Computed values

Formula  Space group  Case  observed  Theory  Remark  Surface energy σ [J m-2]
IrPtSi2 (010) surface  P2_1/m  7.2 Å film  -  DFT-r2SCAN  doubtful: it includes the strain energy of another functional's geometry  2.02
HfC  P63mc  (11-20) surface, 9.4 Å film  HfC (phase not stated): mean surface energy = 1.825 J/m² (1773 K, multiphase equilibrium)  DFT-PBE  doubtful: it includes the strain energy of another functional's geometry  1.87
GaAlPSb (11-20) surface  P3m1  4.1 Å film  -  PET-OMat-S (machine-learned potential)  -  0.37
TiTaNbC3  Imm2  (010) surface, 4.4 Å film  -  DFT-PBE  -  1.74
HfVSi (100) surface  P4/nmm  5.4 Å film  -  DFT (LDA)  doubtful: it includes the strain energy of another functional's geometry  2.93
hydrophilite (CaCl2)  -  (010) surface plane, 16.2 Å film  -  PET-OMat-S (machine-learned potential)  -  0.24
PtPdSi2 (010) surface  Pmn2_1  5.5 Å film  -  MACE-MPA-0 (machine-learned potential)  -  1.46
cubic CdF2 (110) surface  -  11.2 Å film  -  DFT (LDA)  -  0.75
GeTiO4 (100) surface  Cmmm  6.4 Å film  -  SevenNet-0 (machine-learned potential)  -  0.32
ordered Hf0.25Ti0.75 (100) surface  Imm2  4.5 Å film  -  DFT-PBE  doubtful: it includes the strain energy of another functional's geometry  1.94
In2Bi (11-20) surface  P-6m2  5.4 Å film  -  DFT (LDA)  doubtful: it includes the strain energy of another functional's geometry  0.39
PdNiGe2 (100) surface  Pmn2_1  7.0 Å film  -  DFT-PBEsol  -  1.48